First-principles data

PET-OMat-S+D3(BJ) (machine-learned potential) run on rock-salt KCl (Fm-3m), S_{Cl} center, substituted fraction x = 1/16 finished: substitution energy = 3.3 eV
PW91 run on GaLi2PTe (P4/mmm), Sn_{P} center, substituted fraction x = 1/5 (remark: doubtful: it includes the strain energy of another functional's geometry) finished: substitution energy = 1.2 eV
MACE-MPA-0 (machine-learned potential) run on NaBaPdH3 (P63/mmc), Li substituting for Na, 1 in 6 finished: substitution energy = -0.3 eV
r²SCAN run on Nb2WVO8 (P2/m), F substituting for O (next to 2 Nb and 1 W), 1 in 16 (remark: doubtful: it includes the strain energy of another functional's geometry) finished: substitution energy = 0.4 eV
GGA-PBE run on intermetallic Ca4InBi (P4mm), Na_{Ca} center (next to 1 Bi, 8 Ca and 4 In), substituted fraction x = 1/16 finished: substitution energy = 0.6 eV
GGA-PBE run on zirconium titanium hydride ZrTi2H3 (Pm), substitutional vanadium impurity at the titanium site (site 2 of 2), substituted fraction x = 1/8 finished: substitution energy = 0.6 eV
GGA-PBEsol run on ordered Ge0.5Si0.5O2 (C2221), Ag_{Si} center, substituted fraction x = 1/4 finished: substitution energy = 10.9 eV
vdW-DF-cx run on WAsBr, P_{As} center in a sheet, biaxial ε_∥ = +2%, doping level 1 in 12 (remark: doubtful: it includes the strain energy of another functional's geometry) finished: substitution energy = -0.2 eV